Computed values

crystal & system & functional & remark & result \\
\hline
amorphous Ga-Zn-O with Ga:Zn = 1:5 & Zn atom (with a share of the trapped electrons; neighbours O at 1.95, 1.97 and 2.16 Å; nearest metal Zn at 2.55 Å; 1.59 Å from the defect) at an O vacancy (charge 0; the missing O was bonded to 4 Zn; nearest metals Zn at 1.6 Å, Zn at 1.7 Å, Zn at 1.7 Å, Zn at 1.9 Å and Zn at 3.7 Å) & HSE06 on r²SCAN geometries & such values missed their lab check; a learned potential made the glass & C_Q(⁶⁷Zn) 19.1 MHz; ηQ 0.30 \\
amorphous mixed oxide of indium, gallium and zinc in the atomic proportions 1:1:4 & Zn atom (bonded to 4 O; to 5 O without the defect; 2.45 Å from the defect) at an O vacancy holding one H (charge -1; as H on metal; the missing O was bonded to 1 In and 3 Zn; nearest metals Ga at 1.5 Å, In at 1.8 Å, Zn at 2.5 Å, Zn at 2.6 Å and Zn at 3.3 Å) & DFT-r2SCAN & such values missed their lab check; a learned potential made the glass; metals trap two of the electrons, and in HSE06 such forms are almost never as stable as charge +1 & C_Q(⁶⁷Zn) 29.1 MHz; ηQ 0.07 \\
amorphous InGaZnO4 of low density (5.53 g/cm³) & Zn atom (bonded to 4 O; 3.51 Å from the defect) at interstitial H (charge -1; as H on metal; nearest metals In at 1.9 Å, In at 2.0 Å, Zn at 2.2 Å, Ga at 3.2 Å and Zn at 3.3 Å) & HSE06 on r²SCAN geometries & such values missed their lab check; a learned potential made the glass; usually not the lowest form at this charge & C_Q(⁶⁷Zn) 14.2 MHz \\
amorphous mixed oxide of indium, gallium and zinc in the atomic proportions 1:1:2 & Zn atom (bonded to 4 O; 3.69 Å from the defect) at interstitial H (charge -1; as a hydroxyl; nearest metals Ga at 2.4 Å, In at 2.7 Å, In at 2.8 Å, Zn at 3.0 Å and In at 3.0 Å) & DFT-r2SCAN & such values missed their lab check; a learned potential made the glass; it may ionize in a larger cell; metals trap two of the electrons, and in HSE06 such forms are almost never as stable as charge +1; includes a lasting rearrangement of the glass & C_Q(⁶⁷Zn) 21.8 MHz; ηQ 0.83 \\